ScIrO4 (P21/c), (001) surface, 10.5 Å film | HSE (remark: doubtful: it includes the strain energy of another functional's geometry) | γ_surf 1.2 J/m2
CoNiAs(10-10) surface (P-62m), 15.6 Å film | MACE-MPA-0 (machine-learned potential) | γ_surf 1.3 J/m2
ScAgSe2(10-10) surface (P-3m1), 16.7 Å film | LAK (remark: doubtful: it includes the strain energy of another functional's geometry) | γ_surf 0.5 J/m2
LaIrGe(11-20) surface (P63/mmc), 8.5 Å film | HSE (remark: doubtful: it includes the strain energy of another functional's geometry) | γ_surf 1.2 J/m2
Sc2CoAs (Amm2), (010) surface, 10.7 Å film | PET-OMat-S (machine-learned potential) | γ_surf 1.3 J/m2
Pu (Fddd), (010) surface, 12.4 Å film | GGA-PBEsol | γ_surf 2.4 J/m2
Pb4CdS5 (I4), (110) surface, 12.9 Å film | r²SCAN | γ_surf 0.3 J/m2
BaPtBi3(010) surface (Pmn21), 6.5 Å film | vdW-DF3-opt2 (remark: doubtful: it includes the strain energy of another functional's geometry) | γ_surf 0.4 J/m2
Sc3Ru2NiSn3(10-10) surface (P-62m), 12.8 Å film | r²SCAN | γ_surf 1.6 J/m2
CaIrGa4(001) surface (Pmma), 13.8 Å film | HISS (remark: doubtful: it includes the strain energy of another functional's geometry) | γ_surf 1.1 J/m2
FeCo4(10-11) surface (P-3m1), 8.5 Å film | HSE (remark: doubtful: it includes the strain energy of another functional's geometry) | γ_surf 1.7 J/m2
Sr2Ag2PBi(11-20) surface (P3m1), 4.6 Å film | HISS (remark: doubtful: it includes the strain energy of another functional's geometry) | γ_surf 0.6 J/m2
MgAuCu2 (I4/mmm), (100) surface, 3.9 Å film | GGA-PBEsol | γ_surf 1.3 J/m2
Rb2TiF5(100) surface (Immm), 10.0 Å film | optB88-vdW (remark: doubtful: it includes the strain energy of another functional's geometry) | γ_surf 0.6 J/m2
Ti3Co2Cu3(10-10) surface (P-62m), 16.8 Å film | WC (remark: doubtful: it includes the strain energy of another functional's geometry) | γ_surf 2.9 J/m2
Li2SrSnSe4 (I-42m), (100) surface, 10.5 Å film | PET-MAD-S 1.6+D3(BJ) (machine-learned potential) | γ_surf 0.5 J/m2